When H_i in low-density a-InGaZnO₄ (ρ = 5.53 g/cm³) (average for O sites with 3 In nearest neighbors) is calculated with DFT (r2SCAN) (remark: a learned potential made the glass; not checked against measurements), the energy offset from the mean O site, q = +1 is -0.32 eV.